DFT results

According to vdW-DF-cx, CrMoN2 (Pmm2) (-1% biaxial strain in the (001) plane) has a density of states within about 0.2 eV of the Fermi level of 0.606 states/eV per atom, a mean Fermi velocity of 3.604 10⁵ m/s, an energy relative to the unstrained cell of 4.815 meV/atom and a mean in-plane stress, positive in tension of -8.610 GPa.